{"compound": "CH3CH2CHC/Ru(10-15) adsorption system", "method": "rev-vdW-DF2", "shortest adsorbate-to-substrate C–Ru bond distance [Å]": 2.03, "shortest adsorbate-to-substrate H–Ru bond distance [Å]": 1.95, "r_max(C–C), adsorbate-internal bonds [Å]": 1.53, "C–H bond distance in the adsorbate [Å]": 1.18}